DFT-HSE06 gives the (V_O + H_i) complex in ferroelectric orthorhombic hafnium dioxide (ground-state structure at each charge state q) (remark: not checked against measurements) a ΔE_f (q = -3, E_F = E_VBM) at a hydrostatic volume change ΔV/V_0 = -1.5% of 144 meV, a ΔE_f (q = -3, E_F = E_VBM) at a hydrostatic volume change ΔV/V_0 = +1.5% of -133 meV, a ΔE_form (-2% biaxial strain, (001) plane, q = -3, E_F at VBM) of -79 meV, a ΔE_form (+2% biaxial strain, (001) plane, q = -3, E_F at VBM) of -78 meV, a ΔE_f (q = -3, E_F = E_VBM) at -1% strain under uniaxial stress along [100] of -77 meV and a ΔE_f (q = -3, E_F = E_VBM) at +1% strain under uniaxial stress along [100] of 57 meV.

DFT-HSE06 gives the N_i defect in 4H-carborundum (ground-state structure at each charge state q) (remark: not checked against measurements) a ΔE_f (q = +1, E_F = E_VBM) at a hydrostatic volume change ΔV/V_0 = -1.5% of 229 meV, a ΔE_f (q = +1, E_F = E_VBM) at a hydrostatic volume change ΔV/V_0 = +1.5% of -221 meV, a ΔE_form (-2% biaxial strain, (001) plane, q = +1, E_F at VBM) of 628 meV, a ΔE_form (+2% biaxial strain, (001) plane, q = +1, E_F at VBM) of -500 meV, a ΔE_form (-1% strain, uniaxial stress ∥ [100], q = +1, E_F at VBM, most stable orientation) of 92 meV and a ΔE_form (+1% strain, uniaxial stress ∥ [100], q = +1, E_F at VBM, most stable orientation) of -155 meV.